First-principles data

r2SCAN predicts that Ce<sub>4</sub>O<sub>4</sub>S<sub>3</sub> (Pbam) has a magnetic moment of 0.04 μB per atom. r2SCAN predicts that Ho3Ru2Ge3 (Cmcm) has a permittivity at 633 nm (ε1) of 3.8 and a permittivity at 633 nm (ε2) of 15. r2SCAN gives Ti6CN3 (P21/m) a formation energy of -1.39 eV per atom. r2SCAN+U shifted to the HSE06 gap predicts that TlMn(CO<sub>3</sub>)<sub>2</sub> (P-1) has a calculated onset above band gap of 0.06 eV, an onset of direct absorption at 10 per μm of 3.28 eV, a direct absorption at 589 nm of 0.00 per μm and an efficiency of an ideal solar cell 0.5 μm thick by direct absorption of 6.2 %. r2SCAN gives Mg<sub>31</sub>ZnO<sub>32</sub> (Pm-3m) a gap slope with pressure of 53.4 meV/GPa, a calculated gap slope with log volume of -8.95 eV and a hydrostatic bulk modulus of 168 GPa. r2SCAN+U predicts that Ba<sub>2</sub>CaCuMo<sub>2</sub>F<sub>14</sub> (C2/c) has a magnetisation of 0.20 T. r2SCAN+U+rVV10 predicts that Tl<sub>3</sub>MnBr<sub>5</sub> (I4/mcm) has a sizes of spin moments (with spin-orbit coupling, Mn) of 4.40 μB. r2SCAN predicts that Au<sub>2</sub>SnBi (R-3m) has a field gradient Vzz (Sn) of 4.69 ×10²¹ V/m², a field gradient's asymmetry (Sn) of 0.00, a field gradient Vzz (Bi) of -6.74 ×10²¹ V/m², a field gradient's asymmetry (Bi) of 0.00, a quadrupole coupling size (Bi) of 68.8 MHz and a highest NQR line (Bi) of 11.5 MHz.